Task: estimate the PBEsol+DMFT result for Ti₄Co₇Ni (P2/m) (at 10 GPa).
Answer: max. long-lived d moment (PM state) 0.216 μ_B, max. d-shell μ_inst 1.635 μ_B and quasiparticle mass enhancement factor m*/mb 1.369